* orthorhombic Mg2SeS in Pna21, orthorhombic, temperature: 300: r2SCAN κL along the highest-κ direction at 300 K (r2SCAN, BTE) 12.47 W/m-K, lattice contribution to the thermal conductivity at 300 K (directional average, single isotope per element, r2SCAN + BTE) 11.84 W/m-K, relative weight of four-phonon processes in the scattering of heat-conducting phonons at 300 K (r2SCAN Boltzmann transport) 9.2 %, phonon mean free path at 50% cumulative lattice thermal conductivity at 300 K (BTE, r2SCAN) 112.1 nm, lattice contribution to the thermal conductivity along a at 300 K (Boltzmann transport, r2SCAN functional) 10.53 W/m-K, lattice thermal conductivity along the b axis at 300 K (BTE, r2SCAN) 10.86 W/m-K
* tetragonal Ca2HgCdSe4 in I-42m, tetragonal: r2SCAN+rVV10 lattice contribution to the thermal conductivity along a at 300 K (Boltzmann transport, r2SCAN functional) 0.97 W/m-K, lattice thermal conductivity along the b axis at 300 K (BTE, r2SCAN) 0.97 W/m-K, c-axis κ_lat at 300 K from first-principles Boltzmann transport (r²SCAN) 0.50 W/m-K, phonon mean free path at 50% cumulative lattice thermal conductivity at 300 K (BTE, r2SCAN) 5.4 nm, lattice contribution to the thermal conductivity at 300 K (directional average, single isotope per element, r2SCAN + BTE) 0.81 W/m-K, relative weight of four-phonon processes in the scattering of heat-conducting phonons at 300 K (r2SCAN Boltzmann transport) 29.0 %
* tetragonal RbNb4HO5 in P4/mmm, tetragonal: r2SCAN volume 13 Å³/atom
* MgCdGe2P4 in I-4, temperature: 600, bands: hse06, doping: 19: Boltzmann transport at a constant relaxation time (r2SCAN's bands fitted to HSE06's, with spin-orbit coupling) thermopower at 600 K for 10¹⁹ cm⁻³ hole doping within the constant scattering time approximation 410 μV K⁻¹, conductivity mass of holes (p = 10¹⁹ cm⁻³, T = 600 K) 0.58 m₀, p-type complexity factor Nv*K* at 600 K and p = 10¹⁹ cm⁻³ 3.0, power factor S²σ at optimal hole doping at 600 K for a relaxation time of 10 fs 41.7 μW/(cm K²), maximum p-type power factor along the best axis at 600 K (τ = 10 fs) 44.7 μW/(cm K²), p-type PF_best/PF_worst at 600 K and the optimal doping for the best axis 1.1
* Li6Au in Cmcm, (221) surface: r2SCAN work function φ 3.0 eV
* tetragonal SrZnAsF in P4/nmm, tetragonal: HSE06 with spin-orbit coupling where it matters, at 300 K conduction-band DOS effective mass from HSE06 0.37 m₀
* orthorhombic CuZn3InS5 in C2221, orthorhombic: r2SCAN volume 20 Å³/atom
* triclinic Sc2Zr5O13 in P1, triclinic: HSE06 calculated lowest direct bandgap 5.54 eV, calculated Eg (with SOC) 5.51 eV